Computed values

Sc3Ni (Immm) by r²SCAN -> lightness in the CIE L*a*b* color space 74, CIELAB red-green coordinate a* 0.00, CIELAB yellow-blue coordinate b* 2, colour coordinate C* (CIELAB) 2